crystal	space group	method	remark	result
orthorhombic GeF₂(100) with a monoclinic Ni₃Sn₄(100) overlayer	-	r²SCAN+rVV10 with HSE06 band edges	this method failed a lab check: a barrier's change between two metals on one substrate	n-SBH 2.96 eV; p-SBH 2.18 eV
rutile IrO₂(110)/hexagonal WN(10-10) interface	-	r²SCAN+rVV10	-	work per unit area to separate the interface into two free surfaces 1.91 J/m²; minimum atom–atom distance between film and substrate 1.94 angstrom; contact potential difference Φ(IrO₂) − Φ(WN) 0.994 eV
Ag₃O	#162	r²SCAN	-	total magnetic moment per atom 0.00 μ_B/atom
tetragonal PbClF(001) on cubic Ge(100), lattice match 3	-	r²SCAN+rVV10 with HSE06 band edges	-	valence band lineup (PbClF measured from Ge) -3.48 eV; conduction band lineup (PbClF measured from Ge) 0.138 eV
P-6m2 TaN(10-10) on Fd-3m PrMg2(111), fit 3	-	r²SCAN+rVV10	-	work per unit area to separate the interface into two free surfaces 2.33 J/m²; minimum atom–atom distance between film and substrate 2.11 angstrom; contact potential difference Φ(TaN) − Φ(PrMg₂) 2.19 eV
cubic K₂Se(111)/β-TeO₃(01-12) interface	-	r²SCAN+rVV10	-	work per unit area to separate the interface into two free surfaces 0.966 J/m²; minimum atom–atom distance between film and substrate 2.60 angstrom; dipole potential step across the interface -5.26 eV
cubic YB₆(111)/bcc W(111) interface	-	r²SCAN+rVV10	-	work per unit area to separate the interface into two free surfaces 3.44 J/m²; minimum atom–atom distance between film and substrate 2.07 angstrom; contact potential difference Φ(YB₆) − Φ(W) -0.242 eV
hexagonal C(0001)/cubic CsAu(110) interface	-	r²SCAN+rVV10	this method failed a lab check: work of separation	work per unit area to separate the interface into two free surfaces 0.319 J/m²
I41/amd Mo2N(101) on Pbca HfO2(011)	-	r²SCAN+rVV10	this method failed a lab check: work of separation	work per unit area to separate the interface into two free surfaces 2.47 J/m²
cubic LaN(100)/cubic Ge(100) interface	-	r²SCAN+rVV10	-	work per unit area to separate the interface into two free surfaces 1.54 J/m²; minimum atom–atom distance between film and substrate 3.17 angstrom
cubic CaO(100) on cubic Cu₃VS₄(100)	-	r²SCAN+rVV10 with HSE06 band edges	-	valence band lineup (CaO measured from Cu₃VS₄) -0.633 eV; conduction band lineup (CaO measured from Cu₃VS₄) 2.68 eV
hexagonal Re(10-10)/tetragonal InGaSb₂(100) [zincblende (110)] interface	-	r²SCAN+rVV10	this method failed a lab check: work of separation	work per unit area to separate the interface into two free surfaces 2.23 J/m²